Simulation summary

## Al₂MgB₂O₇ [R32, No. 155]
r²SCAN results
electron band mass: 0.51 mₑ

## Ge₅SnS₄Se₂ [P3̄m1, No. 164]
HISS results
remark: doubtful: the gap is so narrow that the bands may be inverted
electron band mass: 0.11 mₑ

## AuSr₂O₂Br [R3̄m, No. 166]
BEEF-vdW results
electron band mass: 0.73 mₑ

## LuZnAsO [R-3m]
BLYP results
electron band mass: 0.20 mₑ

## Hg3PbS3Te [Pmn21]
HSEsol results
electron band mass: 0.28 mₑ

## PbInScBr₆ [P312, No. 149]
LDA results
electron band mass: 2.40 mₑ

## Be₂Ge₂P₃Sb [C2, No. 5]
r2SCAN+rVV10+SOC results
electron band mass: 0.34 mₑ

## ZnCd₂Mg₃S₆ [P3m1, No. 156]
GGA-PBEsol results
electron band mass: 0.20 mₑ

## Ag₂BeGeTe₃Se [P1, No. 1]
r²SCAN results
electron band mass: 0.28 mₑ

## TiSr₂O₃F₂ [P4/nmm, No. 129]
r²SCAN results
electron band mass: 0.90 mₑ

## Cs2Ag2Cd2Te3Se [C2]
optB88-vdW results
electron band mass: 0.14 mₑ

## AuLuOSe [Cmme, No. 67]
GGA-PBEsol results
remark: doubtful
electron band mass: 0.88 mₑ

## B₅P₃AsSb [R3m, No. 160]
HSE results
electron band mass: 0.31 mₑ

## magnesium selenate [I4̄, No. 82]
GGA-PBEsol results
electron band mass: 0.71 mₑ

## V₂BiLuO₈ [I4̄, No. 82]
r²SCAN results
remark: doubtful
electron band mass: 2.40 mₑ

## potassium tetrafluorogallate [P4/mmm, No. 123]
GGA-PBEsol results
electron band mass: 0.52 mₑ